Computed values

According to DFT (PBEsol), CeNi2Cu3 [P6/mmm] has a ρ of 8.97 g/cc, a signed distance to the hull of all other phases (positive above) of 3 meV per atom and a N(E<sub>F</sub>) of 1.04 per eV per atom.
At the r2SCAN meta-GGA level, KBiO(SO4) [I-4] shows a ρ of 3.69 g/cc, a signed distance to the hull of all other phases (positive above) of 100 meV per atom and a cohesive energy E<sub>c</sub> of 4.14 eV/atom.
According to r2SCAN meta-GGA, Na<sub>3</sub>O<sub>6</sub>Sr<sub>2</sub>Ta [Fddd] has a ρ of 5.26 g/cc, a signed distance to the hull of all other phases (positive above) of 19 meV per atom and a cohesive energy E<sub>c</sub> of 5.31 eV/atom.
At the r2SCAN+U level, CuO<sub>6</sub>V<sub>2</sub> [P-1] shows a ρ of 3.92 g/cc and a signed distance to the hull of all other phases (positive above) of -6 meV per atom.
According to DFT (PBEsol), VSi2 [Cmcm] has a ρ of 4.66 g/cc, a signed distance to the hull of all other phases (positive above) of 200 meV per atom and a N(E<sub>F</sub>) of 0.55 per eV per atom. Experiment gives VSi2 (CrSi2 type, P6222) a density of 4.71 g/cm³ (X-ray).
At the r2SCAN meta-GGA level, AlF<sub>7</sub>Zr [P2<sub>1</sub>/c] shows a ρ of 4.00 g/cc, a signed distance to the hull of all other phases (positive above) of 7 meV per atom and a cohesive energy E<sub>c</sub> of 5.67 eV/atom.
According to r2SCAN meta-GGA, CaBi4Si3O13 [P63] has a ρ of 6.82 g/cc, a signed distance to the hull of all other phases (positive above) of 9 meV per atom and a cohesive energy E<sub>c</sub> of 5.25 eV/atom.
At the r2SCAN meta-GGA level, GeRh [Pm-3m] shows a ρ of 10.27 g/cc, a cohesive energy E<sub>c</sub> of 4.91 eV/atom and a N(E<sub>F</sub>) of 0.949 per eV per atom. As measured, GeRh (orthorhombic, Pnma) has a density of 9.7 g/cm³.
According to r2SCAN meta-GGA, Cu<sub>5</sub>Sb<sub>4</sub>Te<sub>5</sub> [R3m] has a ρ of 6.17 g/cc, a signed distance to the hull of all other phases (positive above) of 25 meV per atom, a cohesive energy E<sub>c</sub> of 2.99 eV/atom and a N(E<sub>F</sub>) of 0.27 per eV per atom.
At the r2SCAN+D4 level, Bi<sub>3</sub>IO<sub>2</sub>S<sub>2</sub> [P4mm] shows a ρ of 7.58 g/cc.
According to r2SCAN meta-GGA, LiNa<sub>14</sub> [P4<sub>2</sub>/mnm] has a ρ of 0.99 g/cc, a signed distance to the hull of all other phases (positive above) of 17 meV per atom, a cohesive energy E<sub>c</sub> of 1.09 eV/atom and a N(E<sub>F</sub>) of 0.38 per eV per atom.
According to r2SCAN meta-GGA, Zr3Pb2C2 [R-3m] has a ρ of 9.08 g/cc, a cohesive energy E<sub>c</sub> of 6.11 eV/atom and a N(E<sub>F</sub>) of 0.342 per eV per atom.
At the r2SCAN meta-GGA level, K<sub>2</sub>O<sub>7</sub>W<sub>2</sub> [P2<sub>1</sub>2<sub>1</sub>2] shows a ρ of 5.78 g/cc and a cohesive energy E<sub>c</sub> of 5.80 eV/atom.
According to r2SCAN meta-GGA, As<sub>2</sub>Ca<sub>2</sub>MgSeZn [R3m] has a ρ of 4.08 g/cc, a signed distance to the hull of all other phases (positive above) of 0 meV per atom and a cohesive energy E<sub>c</sub> of 3.59 eV/atom.
According to r2SCAN+rVV10, Ca4PdSe3 [R-3m] has a ρ of 4.09 g/cc, a signed distance to the hull of all other phases (positive above) of 88 meV per atom and a cohesive energy E<sub>c</sub> of 4.50 eV/atom.
At the r2SCAN meta-GGA level, CsSr3Nb4O13 [P4/mmm] shows a ρ of 5.27 g/cc, a signed distance to the hull of all other phases (positive above) of -11 meV per atom, a cohesive energy E<sub>c</sub> of 6.36 eV/atom and a N(E<sub>F</sub>) of 0.09 per eV per atom.